Calculated properties

Formula, Symmetry, System, Method, Remark, Result
hexagonal Cu1 La1 P1, "P63/mmc, hexagonal", -, r2SCAN, -, lowest q = 0 optical phonon frequency ν_opt (minus sign if imaginary) 103.0 cm-1
orthorhombic ordered In0.75Ga0.25As0.5Sb0.5, "Pmm2, orthorhombic", under uniaxial strain of -1% in the [010] direction, r2SCAN, -, strain energy 0.735 meV/atom; stress along the uniaxial loading direction (positive for tension) -0.731 GPa
monoclinic Cd1 Cl1 I1, "P2/m, monoclinic", -, HSE06+D3, -, ΔE vs. C2/m order 4.593 meV/atom
trigonal La1 N2 O1 Ta1, "P3221, trigonal", -, PBEsol, -, lowest q = 0 optical phonon frequency ν_opt (minus sign if imaginary) -108.6 cm-1; optical absorption threshold at 10 per micron 1.869 eV; reflectance (589 nm) 33.22 %; n(589 nm) 3.581; absorption index k at 589 nm 0.681; n(193 nm) 2.165
tetragonal Ag3 Hg1 Y4, "P4/mmm, tetragonal", -, PET-MAD-S 1.6 (machine-learned potential), without LO-TO splitting, ω_max(Γ) 156 cm-1
cubic Pt7 W1, "Fm-3m, cubic", -, r2SCAN, -, formation energy from the elements -0.06 eV/atom
HfZrPtS6, P3m1, on the lattice of HfTiPtS6, rev-vdW-DF2, -, calculated lowest direct band-gap energy E_dir 1.111 eV
monoclinic ordered Nb2WSi1.5Ge0.5, "Cm, monoclinic", -, PBEsol, -, calculated bandgap 0.00 eV
tetragonal Cr1 Si3 V4, "I4/mcm, tetragonal", -, PBEsol, -, formation energy from the elements -0.61 eV/atom
tetragonal Ge1 Ru2 Sc1 Si1, "I4mm, tetragonal", -, MVS, -, calculated bandgap 0.00 eV
rhombohedral Li1 O6 Ru1 Si2, "R3, rhombohedral", -, SOGGA, -, N(E) within ~0.2 eV of EF 0.499 states/eV per atom; degree of spin polarisation around EF -97.00 %; largest atomic spin magnetic moment 0.758 Bohr magnetons
tetragonal H1 Na1 Se1, "P4/nmm, tetragonal", constrained to the NaHS lattice, HSE06+D3, -, average nearest-neighbour interatomic distance 1.927 Å; average distance from the Se site to the atoms in its nearest-neighbour shell 1.461 Å